First-principles data

- Cu at the Σ3 (112)[1-10] symmetric tilt grain boundary in bcc Mo, one solute atom per 0.73 nm²: r²SCAN (remark: this method missed its lab check) E_seg at the most favorable segregation site, relative to a substitutional site in bulk Mo (negative if bound) -0.32 eV